Task: estimate the GGA-PBEsol result for cubic NiCo₃Si₈ in Pm3̄m.
Answer: density of states within about 0.4 eV of the Fermi level 0.254 states/eV per atom

Q: What does GGA-PBEsol give for a neutral Co-site vacancy (4-fold site) in cubic Co₇Hf₄Ge₆ in Im3̄m (supercell size: 34 atoms, reference: pure elements)?
A: The formation energy is 1.88 eV.

Q: What does GGA-PBE give for an orthorhombic NiTiSi(001) slab in Pnma (slab thickness = 3.5 Å)?
A: The density of states within about 0.2 eV of the Fermi level is 1.172 states/eV per atom.

Task: estimate the GGA-PBEsol result for a neutral O-site vacancy (site 2 of 6) in monoclinic Ga₂Cd₃O₆ in Cm (33-site supercell).
Answer: mean outward shift of the defect site's first shell of neighbours -0.295 Å and largest shift of a host atom 0.303 Å

Q: What does HSE give for N replacing O (site 1 of 8) in trigonal ordered Mg₀.₅Zn₀.₅O in P3m1 (with 12.5% nitrogen) (remark: doubtful)?
A: The net spin moment of the cell is 0.339 μB and the largest spin moment on one atom is 0.236 μB.

Task: estimate the PBE+D3(BJ) result for Te substituting for I (site 2 of 2) in Ru2Br3I3 in Amm2 (16.7% Te) (remark: doubtful).
Answer: mean distance from the doped site to its 2 nearest neighbours 2.530 Å

Q: What does HSE give for Cu replacing Mg (next to 1 S and 3 Se) in orthorhombic Mg₃SSe₂ in Imm2 (substitution level 1/15) (remark: doubtful)?
A: The net spin moment of the cell is 1 μB.

Task: estimate the r²SCAN result for a neutral Nb-site vacancy (site 1 of 2) in tetragonal Al₉Nb₃Ti₄ in P4/mmm (32-site supercell).
Answer: mean outward shift of the defect site's first shell of neighbours -0.018 Å and largest shift of a host atom 0.053 Å